Computed values

diffusion of the pair of substitutional S and a vacancy on Ru sites along the Σ5 (210)[001] symmetric tilt grain boundary in CsCl-type RuAl by DFT (PBEsol) (remark: not checked against measurements; the defect's lowest form includes an antisite, and might come apart) → segregation energy from the same defect in bulk RuAl (negative if bound) -1.97 eV
diffusion of the interstitial O along the coincidence interface of RuAl(110) with O-terminated α-quartz SiO2(0001), 10:6 surface unit cells, twist angle 0°, in-plane strain in SiO2 of 1.1% and -1% by DFT (r2SCAN) (remark: this method missed its lab check; an idealized interface; the host has moments that may be an artifact; not relaxed in its magnetic state; the interface was relaxed in a higher electronic state) → segregation energy from the same defect in bulk RuAl (negative if bound) -3.16 eV